tin bismuth telluride SnBiTe<sub>3</sub> (#148)
functional: r2SCAN+D3(BJ)
lowest zone-center optical phonon frequency (negative if imaginary): 31.12 cm-1

ScHfZr<sub>3</sub> intermetallic (#8)
functional: PBEsol
aggregate compressional wave velocity V<sub>P</sub>: 4.301 km/s
polycrystalline transverse sound velocity: 2.211 km/s
elastic Debye temperature θ<sub>D</sub>: 262.5 K

cubic Rb<sub>2</sub>TeI<sub>6</sub>
functional: HSE06
formation energy from the elements: -0.92 eV/atom

Rb<sub>2</sub>P<sub>5</sub>N (#69)
functional: PBEsol
formation energy from the elements: 0.09 eV/atom

lithium zirconium iodide Li<sub>2</sub>ZrI<sub>6</sub> (#148)
functional: r2SCAN+D3(BJ)
hole effective mass (harmonic mean over directions): 0.694 m_0

Rb<sub>3</sub>AuSeS (#161)
functional: PET-OMAD-S (machine-learned potential)
lowest zone-center optical phonon frequency (negative if imaginary): 46.14 cm-1

V5Ir (Cmmm)
functional: r2SCAN+SOC
density of states N(E) averaged over approximately E<sub>F</sub> ± 0.2 eV: 0.725 states/eV per atom

francium silver gold sulfide Fr<sub>2</sub>AgAu<sub>5</sub>S<sub>4</sub> (#2)
functional: PBEsol
formation energy from the elements: -0.43 eV/atom

Pt<sub>2</sub>NiGa intermetallic (#123), +6.75% shear strain between [001] and [100]
functional: MACE-MPA-0 (machine-learned potential)
strain energy per atom: 17.79 meV per atom
τ: 6.077 GPa

beryllium zinc telluride BeZn<sub>2</sub>Te<sub>3</sub> (#156), at 1 GPa
functional: PBEsol+U+D3(BJ)-ATM
atomic volume: 24.8 Å^3/atom

MnFe<sub>2</sub>In intermetallic (#225)
functional: LDA
remark: not the ground state; doubtful
lowest zone-center optical phonon frequency (negative if imaginary): 199.2 cm-1

ordered Mg<sub>0.2</sub>Hg<sub>0.8</sub>S<sub>0.2</sub>Te<sub>0.8</sub> (#119), +1.5% biaxial strain in the (001) plane
functional: r2SCAN
lowest zone-center optical phonon frequency (negative if imaginary): 11.63 cm-1

CaAgI<sub>5</sub>Br (#1)
functional: HSE06
formation energy from the elements: -0.79 eV/atom

NiAuPb<sub>2</sub> intermetallic (#164)
functional: r2SCAN
density ρ: 12.73 g/cm^3
mean distance to the closest neighbouring atom: 2.708 Å
unit-cell parameter a: 4.361 Å
unit cell dimension c: 5.307 Å
mean distance d<sub>avg</sub> of the 6 nearest atoms from the Pb site: 2.851 Å

orthorhombic CsPbBr3 (Pnma), -1.6% uniaxial strain along [010]
functional: TASK
calculated direct band gap: 4.580 eV

LaCuAl<sub>3</sub> intermetallic (#107)
functional: mBEEF
atomic volume: 19.3 Å^3/atom

Ca2HfZrP4 (P2/m)
functional: MACE-MPA-0 (machine-learned potential)
remark: without LO-TO splitting
maximum zone-center phonon frequency (no LO-TO splitting): 314 cm-1

TiPdPb intermetallic (#216), on the lattice of TiPdSn
functional: GLLB-SC
calculated VBM–CBM gap: 0.44 eV

VWPd2 (Cmmm)
functional: r2SCAN
calculated VBM–CBM gap: 0.00 eV

strontium zinc fluoride SrZn<sub>2</sub>F<sub>6</sub> (#162), -2% uniaxial strain along [1-100]
functional: r2SCAN
low-frequency dielectric constant: 7.5

lead zinc sulfide PbZn<sub>3</sub>S<sub>4</sub> (#215)
functional: r2SCAN
electron effective mass: 0.34 m_0

KNa<sub>4</sub>CuO<sub>2</sub>Se (#123)
functional: SCAN
calculated VBM–CBM gap: 1.92 eV

aluminum sulfide Al<sub>2</sub>S<sub>3</sub> (#44)
functional: r2SCAN
remark: without LO-TO splitting
maximum zone-center phonon frequency (no LO-TO splitting): 511 cm-1

ZnCdAl2Cl8 (P1)
functional: HSE06+D3(BJ)
formation energy from the elements: -1.46 eV/atom